a substrate-free HfO₂ film 8 cation layers thick, cut parallel to the (100) plane of the tetragonal P42/nmc crystal ((a, b, c) = (3.6, 3.6, 5.2) Å for indexing, 2:1 F-for-O exchange on both faces, 1 O replaced per face per 37 Å² cell) was studied in LDA on r2SCAN+rVV10 geometries (remark: not checked against measurements), where its bulk energy of the parent phase with respect to monoclinic P21/c bulk equals 114.6 meV per cation.